According to the study of adsorption in HSE06 (starting from r²SCAN's structures), the (001) face of Sn3WO6 [C2/c] has an adsorption energy of H by HSE06 of 0.77 eV.
According to the study of adsorption in HSE06 (starting from r²SCAN's structures), the (110) face of Ga2SiTe [I-42d] has an adsorption energy of H by HSE06 of -0.25 eV.